DFT results

When the 197Au Mössbauer spectrum of hcp Au (P63/mmc) is calculated with DFT-r2SCAN, the Au quadrupole splitting is 0.18 mm/s, the electric field gradient (EFG) V$_{zz}$ at gold nuclei is 1.73 ×10²¹ V/m² and the electric field gradient asymmetry η at the gold nucleus is 0.18.
When ZnPt$_{6}$Ba$_{2}$B (R$\bar{3}$m, No. 166) is calculated with DFT-r2SCAN, the magnitude of the B quadrupole coupling constant is 0.052 MHz and the maximum boron nuclear quadrupole resonance (NQR) frequency is 0.026 MHz.
We ran r2SCAN with HSE06 band edges on a tungsten dopant on a niobium site in Sr$_{4}$AlNbO$_{8}$ (P2$_{1}$/c, No. 14) and found that its ZPL energy for hole capture by the 0 charge state is 3.77 eV, its Franck-Condon shift d$_{FC}$ for capture of a hole by a center of charge 0 is 0.77 eV, its mean phonon energy ħω for hole capture at q = 0 is 73 meV, its S (Huang–Rhys, lower bound) for h⁺ capture at q = 0 is 10.6, its ΔE$_{b}$ (classical, nonradiative hole capture, q = 0) is 2.94 eV and its luminescence band maximum for radiative capture of a hole by the defect with charge 0 is 3.01 eV.
When gold-197 Mössbauer spectra of AuZn$_{4}$Ga (Imma, No. 74) is calculated with DFT-r2SCAN, the Au quadrupole splitting is -2.18 mm/s, the electric field gradient (EFG) V$_{zz}$ at gold nuclei is -20.5 ×10²¹ V/m² and the electric field gradient asymmetry η at the gold nucleus is 0.03.
When NiIrS$_{4}$ (P2$_{1}$/c, No. 14) is calculated with DFT-r2SCAN, the magnitude of the Ir quadrupole coupling constant is 123 MHz and the maximum iridium nuclear quadrupole resonance (NQR) frequency is 70.6 MHz.
We ran DFT-r2SCAN on the 189Os Mössbauer spectrum of Ca3OsO6 (P21/c) and found that its Os Mössbauer quadrupole coupling constant e²qQ is -16.41 mm/s, its electric field gradient (EFG) V$_{zz}$ at osmium nuclei is -23.0 ×10²¹ V/m² and its electric field gradient asymmetry η at the osmium nucleus is 0.17.
We ran HSE06 + SOC on Ba2ZnBiAs (P21/m) and found that its 300 K undoped thermopower along the axis of second-highest σ is -18 uV/K.
We ran DFT-r2SCAN on ScAlIrO$_{6}$ (P$\bar{3}$1c, No. 163) and found that its magnetic moment is 0.00 μB/atom.
We ran DFT-r2SCAN on Ni2VSn (C2/m) and found that its Weiss constant θ is -137 K.
We ran r2SCAN + SOC on FeAgZn$_{2}$ (P4/mmm, No. 123) and found that its m$_{L}$(Fe) with spins along the c direction is 0.054 Bohr magnetons and its orbital magnetic moment of iron with spins along the a axis is 0.061 Bohr magnetons.
We ran r2SCAN with HSE06 band edges on a niobium dopant on a hafnium site in orthorhombic-I HfO$_{2}$ and found that its ΔE$_{b}$ (classical, nonradiative hole capture, q = 0) is 2.85 eV.
We ran r2SCAN+U+rVV10 shifted to the HSE06 gap on MnAu2F8 (P-1) and found that its refractive index at a wavelength of 589 nm is 1.35.
We ran r2SCAN+rVV10 on Rb$_{3}$AuPo (P6$_{3}$/m, No. 176) and found that its electric field gradient (EFG) V$_{zz}$ at gold nuclei is -47.2 ×10²¹ V/m² and its electric field gradient asymmetry η at the gold nucleus is 0.00.
We ran r2SCAN + SOC on holes in Ba3Ga2Sb4 (C2/m) (remark: The undoped crystal's own electrons and holes change the coefficient by 10 μV/K or more up to 10²⁰ per cm³ at 300 K, up to 10²¹ at 600 K and up to 10²¹ at 900 K, and the second set's often at heavier doping and lower temperature too. Those values, of which some even have their sign reversed, hang on the overlap, and on giving electrons and holes the same relaxation time. r2SCAN can close a real gap. HSE06 gives these bands no gap) and found that its Seebeck coefficient (1e+18 cm⁻³ doping, 300 K) is -7 uV/K.
We ran r2SCAN + SOC on CaIrIn$_{4}$ (Pmma, No. 51) (remark: The undoped crystal's own electrons and holes change the coefficient by 10 μV/K or more up to 10²¹ per cm³ at 300 K, up to 10²¹ at 600 K and up to 10²¹ at 900 K, and the second set's often at heavier doping and lower temperature too. Those values hang on the overlap, and on giving electrons and holes the same relaxation time. HSE06 gives these bands no gap) and found that its intrinsic Seebeck coefficient along the c axis at 300 K is 1 uV/K, its intrinsic Seebeck coefficient along the c axis at 600 K is 0 uV/K and its intrinsic Seebeck coefficient along the c axis at 900 K is 0 uV/K.
We ran DFT-r2SCAN on Mg$_{3}$ZrPt$_{4}$ (P4/mmm, No. 123) and found that its K/μ is 2.41.
When MnSbF$_{4}$ (I4$_{1}$/amd, No. 141) is calculated with r2SCAN + SOC, the anisotropy constant K is -0.077 MJ/m³ and the magneto-crystalline anisotropy energy E$_{MCA}$ is -0.046 meV per magnetic atom.
When Fe$_{4}$Zn$_{5}$ (I4/mmm, No. 139) is calculated with r2SCAN + SOC, the anisotropy constant K is -0.93 MJ/m³ and the magneto-crystalline anisotropy energy E$_{MCA}$ is -0.17 meV per magnetic atom.
We ran DFT-r2SCAN on LiH2PO4 (Pna21) (at 300 K) and found that its κ$_{L}$,a is 2.9 W m⁻¹ K⁻¹, its b-axis lattice thermal conductivity is 3.6 W m⁻¹ K⁻¹ and its κ$_{L}$,c is 3.5 W m⁻¹ K⁻¹.
When CoIrPt$_{14}$ (Amm2, No. 38) is calculated with DFT-r2SCAN, the electric field gradient asymmetry η at the cobalt nucleus is 0.69, the electric field gradient (EFG) V$_{zz}$ at iridium nuclei is 2.52 ×10²¹ V/m² and the electric field gradient asymmetry η at the iridium nucleus is 0.81.
We ran DFT-r2SCAN on Pd$_{6}$Au$_{2}$Si (Amm2, No. 38) and found that its electric field gradient (EFG) V$_{zz}$ at gold nuclei is -4.98 ×10²¹ V/m², its electric field gradient asymmetry η at the gold nucleus is 0.14, its magnitude of the Au quadrupole coupling constant is 65.9 MHz, its maximum gold nuclear quadrupole resonance (NQR) frequency is 33.0 MHz and its electric field gradient asymmetry η at the silicon nucleus is 0.09.
We ran r2SCAN+rVV10 with HSE06 band edges on Fd-3m Si(100) on I4mm Pb2ZrTiO6(100) [perovskite (110)] and found that its VBO (Si − Pb$_{2}$ZrTiO$_{6}$) is 2.25 eV and its CBO (Si − Pb$_{2}$ZrTiO$_{6}$) is 0.25 eV.
We ran r2SCAN+rVV10 on iridium-193 Mössbauer spectra of BaIrBi$_{3}$ (Pmn2$_{1}$, No. 31) and found that its Ir quadrupole splitting is -1.46 mm/s, its electric field gradient (EFG) V$_{zz}$ at iridium nuclei is -8.55 ×10²¹ V/m² and its electric field gradient asymmetry η at the iridium nucleus is 0.83.
We ran r2SCAN with HSE06 band edges on an aluminum dopant on a magnesium site in Cu$_{2}$MgTiS$_{4}$ (I$\bar{4}$2m, No. 121) (under the most favorable growth conditions for the defect) (remark: further charges may be stable) and found that its ΔE$_{f}$(q = -1) with the Fermi energy at the VBM is 2.94 eV.